DFT results

Within HSE06, a Mo–F defect pair ($\mathrm{Mo_{In}}$–$\mathrm{F_{i}}$) in c-indium sesquioxide (charge +1, spin 1/2, on the In site with 6 O at a mean 2.19 Å, about C1 symmetry) is found to have a combined contribution of all fluorine atoms to the net spin magnetisation of 0.02 electrons, a combined contribution of all indium atoms to the net spin magnetisation of 0.03 electrons, a combined contribution of all molybdenum atoms to the net spin magnetisation of 0.83 electrons and a combined contribution of all oxygen atoms to the net spin magnetisation of 0.12 electrons.